Simulation summary

diamond-cubic germanium (No. 227), substitutional magnesium atom, expt. lattice, Q = -2 by r2SCAN => Ge Bader charge (mean of 4 atoms, 2.5 Å from defect centre) -0.40 e, Ge Bader charge (mean of 12 atoms, 4.0 Å from defect centre) -0.01 e